Computed values

[DFT-r2SCAN] AlCZr3 (Cmcm, #63): formation energy = -0.7 eV per atom
[r2SCAN+D3(BJ)] CdI6Pb2 (P-31m, #162), nanosheet, 1 layer: cleavage energy = 0.2 J/m²
[DFT-r2SCAN] Ba2H2Se(10-11) surface (P-3m1, #164), 6.9 Å film: surface energy = 0.7 J/m²
[DFT-HSE06] Cu2MgS4Ti (I-4, #82): calculated band gap = 2.1 eV
[MACE-MPA-0 (machine-learned potential)] In3S6Sb (P2_1/m, #11): shear modulus (Hill average) = 12.10 GPa, Young's modulus (Hill average) = 29.47 GPa, Poisson's ratio (Hill average) = 0.218, longitudinal speed of sound in a polycrystal = 2.779 km/s, transverse speed of sound in a polycrystal = 1.669 km/s, elastic Debye temperature = 187.5 K
[HSE06+D3(BJ)] BiInTeS2 (Pm) (remark: doubtful): hole mass (harmonic mean over directions) = 0.509 m_e, energy of mixing from BiInS3 and BiInTe3 in the R3m structure = 45.06 meV/atom
[DFT-HSE06] AgMnS4Ti (Imma, #74), neutral S(Ag), 28-atom cell, from the pure elements (remark: doubtful: it includes the strain energy of another functional's geometry): formation energy = 1.7 eV
[PBE0-1/3] HfSn3S8 (Pm), neutral S vacancy (site 4 of 8), 24-atom cell: calculated widest gap near the Fermi level = 1.284 eV, calculated gap between filled and empty levels = 1.284 eV
[DFT-r2SCAN] Ag6Pt7 (R-3m, #166), neutral V(Ag) (16-fold site), 52-atom cell: mean outward shift of the defect site's first shell of neighbours = -0.043 Å, largest shift of a host atom = 0.391 Å
[DFT-PBEsol] Co2F6Pb (P-31m, #162): lattice constant a = 5.208 Å, lattice constant c = 5.429 Å
[DFT-PBEsol] CaMg6Y (P4/mmm), neutral Y-on-Mg antisite (site 2 of 2), 32-atom cell, from the pure elements: formation energy = 0.3 eV
[DFT-r2SCAN] Fe2Nb2O7(0 1 0) surface (C2/m, #12), 4.0 Å film: net magnetic moment = 0.7 μB per atom
[DFT-PBEsol] B2MnO6Sn (R-3, #148): largest spin moment on one atom = 4.346 μB
[PET-OMat-S (machine-learned potential)] pyrite-type platinum dinitride, Bi(Pt), 1 in 8: substitution energy = 2.9 eV
[r2SCAN+rVV10] TiSnPt2S8 (P3m1), neutral Sn interstitial, 36-atom cell, from the pure elements: formation energy = 0.6 eV
[DFT-PBEsol] HgIr2La2Rh (C2/m, #12): volume = 20 Å³ per atom
[HSEsol] thortveitite-type Sc2Ge2O7 (C2/m), (110) surface, 5.1 Å film (remark: doubtful: it includes the strain energy of another functional's geometry): surface energy = 1.1 J/m²
[DFT-r2SCAN] Cu3Nb4 (Cmmm, #65), Hf(Nb) (15-fold site), 1 in 16: lattice constant a = 4.960 Å, lattice constant b = 8.594 Å, lattice constant c = 5.029 Å, mean distance from the doped site to its 15 nearest neighbours = 2.989 Å, change in volume per atom = 0.759 %
[DFT-PBEsol] CdS2TeZn2 (P3m1, #156), neutral V(S) (next to 1 Cd and 3 Zn), 24-atom cell, from the pure elements: formation energy = 3.1 eV
[r2SCAN+rVV10] Cl6MgMn2 (C2/m, #12), neutral V(Cl) (next to 1 Mg and 2 Mn), 36-atom cell (remark: not the ground state): mean outward shift of the defect site's first shell of neighbours = 0.322 Å, largest shift of a host atom = 0.338 Å
[BEEF-vdW] Al3Pd7 (P-1, #2): density of states within about 0.4 eV of the Fermi level = 0.306 states/eV per atom
[DFT-PBEsol] Pd5Ni7 (C2/m), (100) surface, 11.7 Å film: work function = 5.1 eV
[DFT-r2SCAN] Al6CoSi2 (P-62m, #189), Ge(Si), 8.33% Ge: density of states within about 0.4 eV of the Fermi level = 0.240 states/eV per atom
[DFT-HSE06] BeSSe2Zn2 (Imm2, #44): lattice constant a = 3.801 Å, lattice constant b = 3.825 Å, lattice constant c = 16.45 Å, density = 4.580 g/cm³, mean distance to the nearest neighbour = 2.311 Å, shortest distance between two atoms = 2.193 Å
[DFT-r2SCAN] Li2NaSb(1 1 0) surface (Fm-3m, #225), 21.5 Å film: electron affinity = 2.6 eV
[DFT-r2SCAN] Sc5AuAl4 (P4/mmm), (110) surface, 9.5 Å film: work function = 3.6 eV
[rVV10] AuCaSb(11-20) surface (P6_3mc, #186), 4.6 Å film: ionization potential = 3.9 eV
[DFT-r2SCAN] ordered BaGeAs1.5P0.5 (C2, #5): bulk modulus = 46 GPa
[DFT-HSE06] Ga2Se2Te (I41md): calculated widest gap near the Fermi level = 2.637 eV, calculated gap between filled and empty levels = 2.637 eV
[rVV10] plumboselite (O5Pb3Se), In(Se), 1 in 4: net spin moment of the cell = 1 μB, largest spin moment on one atom = 0.260 μB
[DFT (LDA)] CuAl5, (110) film, about 9 Å thick ({111} on the underlying cubic axes), with Mg for the outermost Al: density of states within about 0.2 eV of the Fermi level = 0.431 states/eV per atom
[DFT-HSE06] Zr2PdNiGe4 (Pm), Si substituting for Ge (next to 3 Ge, 2 Ni, 2 Pd and 2 Zr), 1 in 16: density of states within about 0.4 eV of the Fermi level = 0.270 states/eV per atom